Calculations on rhombohedral PdCoO₂(0001)/tetragonal FeF₂(110) with r2SCAN+rVV10 with HSE06 band edges (remark: this method failed a lab check: a barrier's change between two metals on one substrate) yield an electron barrier of 2.16 eV and a hole barrier of 1.55 eV.
With r2SCAN+rVV10, we obtain for a tetragonal Ti₅Si₄(100)/fcc Cu(111) junction, lattice match 2 a work of separation of 3.17 J/m², a shortest distance across of 2.26 Å and a contact potential of -1.02 eV.
With r2SCAN+rVV10, we obtain for a cubic YPd₃(100)/emplectite BiCuS₂(001) junction (remark: this method failed a lab check: work of separation) a work of separation of 1.90 J/m².
With r2SCAN+rVV10, we obtain for a tetragonal TaTe₄(100)/1T-PtTe₂(0001) junction a work of separation of 0.372 J/m², a shortest distance across of 3.38 Å and a contact potential of 0.106 eV.
With r2SCAN+rVV10, we obtain for single-layer ZrSe₂/W(110) (remark: the sheet didn't stay whole) a unrelaxed work of separation of 2.18 J/m², a spacing of 2.24 Å, a work function of the contact of 4.92 eV and a change of vacuum level on adding the sheet of -0.0291 eV.
Calculations on Ca₄N₂S (Cmcm) with HSE yield a complexity factor of the holes in HSE06 of 2.0, a hole mass in HSE06, in the lightest direction of 0.54 mₑ, a hole mass in HSE06, in the heaviest direction of 5.54 mₑ, a least vertical distance from the holes' band to the next, near its edge, in HSE06 of 0.00 eV, an assured complexity factor of the holes in HSE06 of 2.0 and an assured density-of-states mass of the holes in HSE06 of 2.14 mₑ.
With r2SCAN+rVV10, we obtain for Fe(110) on TiN(110) (rock salt structure) a work of separation of 3.73 J/m², a work of adhesion (at most twice the metal's surface energy) of 3.73 J/m², a contact angle of 71.7 degrees and a spacing of 1.96 Å.
With r²SCAN, we obtain for Ga on CdSe(000-1) an interface energy of 0.330 J/m².
Calculations on Fm-3m TiN(100) on R-3m SmSI(0001) with r2SCAN+rVV10 (remark: this method failed a lab check: work of separation) yield a work of separation of 0.361 J/m².
Calculations on cubic C(111)/cubic BaF₂(111) with r2SCAN+rVV10 with HSE06 band edges yield a valence offset (film less substrate) of 4.62 eV.
With HSE06+SOC, we obtain for the GaN/AlGaN (43.75% Al) heterojunction, coherently strained to (0001)-oriented GaN (remark: this method failed a lab check: barrier for holes) a hole barrier from the first layer into the second of 0.290 eV.
Calculations on rhombohedral Sr₂NBr(0001)/tetragonal CuInS₂(101) with r2SCAN+rVV10 with HSE06 band edges yield a valence offset (film less substrate) of -0.0164 eV and a conduction offset (film less substrate) of 1.67 eV.